Simulation summary

PbCdTeSe (space group P4/mmm, no. 123)
functional: PET-OMat-S (machine-learned potential)
energy of formation: -0.35 eV/atom

Ti2TaW5 (space group P42/mmc)
functional: DFT-PBEsol
energy of formation: -0.03 eV/atom

Hf5Cd3 (space group P4/mmm, no. 123)
functional: N12
energy of formation: -0.06 eV/atom

V4CrRu3 (space group P4/mmm)
functional: rMS-RPBEl
remark: doubtful: it includes the strain energy of another functional's geometry
energy of formation: -0.29 eV/atom

Lu4ZrSn3O14 (space group R-3m, no. 166)
functional: hybrid DFT (HSE06)
energy of formation: -2.90 eV/atom

Fe3Ni5 (space group R-3m, no. 166)
functional: DFT (r2SCAN)
energy of formation: -0.01 eV/atom

DyCuNiGe2 (space group I-4m2, no. 119)
functional: MACE-MPA-0 (machine-learned potential)
energy of formation: -0.60 eV/atom

Sr2Mn4Si3Ge (space group Amm2)
functional: DFT-PBEsol
energy of formation: -0.34 eV/atom

Cd5NiO6 (space group P31m, no. 157)
functional: hybrid DFT (HSE06)
remark: doubtful: it includes the strain energy of another functional's geometry
energy of formation: -0.97 eV/atom

AlInSe2 (space group R3m)
functional: DFT-PBEsol
energy of formation: -0.61 eV/atom

hexagonal iron germanide (space group P6/mmm, no. 191)
functional: DFT-PBEsol
energy of formation: -0.20 eV/atom

HfWCN (space group P3m1)
functional: MACE-MPA-0 (machine-learned potential)
energy of formation: -0.37 eV/atom

V6AlSn (space group Pm-3, no. 200)
functional: DFT (r2SCAN)
energy of formation: -0.14 eV/atom

Ba4SrPbN2Bi2 (space group Cmmm, no. 65)
functional: LAK
remark: doubtful: it includes the strain energy of another functional's geometry
energy of formation: -0.68 eV/atom

C20H10N4O2 (space group P-1)
functional: SevenNet-0 (machine-learned potential)
remark: doubtful: it includes the strain energy of another functional's geometry
energy of formation: -0.12 eV/atom

CdHfN2 (space group P3m1, no. 156)
functional: r2SCAN+D3(BJ)-ATM
energy of formation: -1.00 eV/atom

VTaSi (space group I4/mmm, no. 139)
functional: PET-OMAD-S (machine-learned potential)
energy of formation: -0.26 eV/atom

WNb (space group Cmmm, no. 65)
functional: SCAN
remark: doubtful: it includes the strain energy of another functional's geometry
energy of formation: -0.05 eV/atom

Ag2FeSe2O6 (space group R-3m)
functional: DFT (r2SCAN)
remark: not the ground state
energy of formation: -0.73 eV/atom

ordered Co2Si0.5Ge0.5 (space group Pmn21, no. 31)
functional: AM05
remark: doubtful: it includes the strain energy of another functional's geometry
energy of formation: -0.39 eV/atom

NiCrF5 (space group C2/c, no. 15)
functional: hybrid DFT (HSE06)
energy of formation: -2.74 eV/atom

Al2Ti2O7 (space group C2/m)
functional: DFT (r2SCAN)
remark: doubtful
energy of formation: -3.17 eV/atom

IrCo3Ni2 (space group Amm2)
functional: DFT-PBEsol
energy of formation: 0.02 eV/atom

gittinsite (CaZrSi2O7)
functional: MACE-MPA-0 (machine-learned potential)
energy of formation: -3.23 eV/atom

ordered Cd2Sn0.5Si0.5O4 (space group P3m1, no. 156)
functional: BLYP+D3
energy of formation: -1.62 eV/atom

Mg4Zn2STe5 (space group P3m1, no. 156)
functional: DFT (LDA)
energy of formation: -0.62 eV/atom

Fe4B3 (space group C2/c, no. 15)
functional: r2SCAN+rVV10
remark: doubtful: it includes the strain energy of another functional's geometry
energy of formation: -0.22 eV/atom

Heusler NbCo2Sn
functional: DFT-PBEsol
energy of formation: -0.17 eV/atom

RhPt3 (space group Pmmn)
functional: MS-B86bl
remark: doubtful: it includes the strain energy of another functional's geometry
energy of formation: 0.05 eV/atom

Ni2AuIn (space group P4/mmm, no. 123)
functional: DFT-PBEsol
energy of formation: -0.13 eV/atom

AuGaSe2 (space group P-4m2)
functional: SevenNet-0 (machine-learned potential)
energy of formation: -0.35 eV/atom

Pt3PdS8 (space group R-3m)
functional: rev-vdW-DF2
energy of formation: -0.42 eV/atom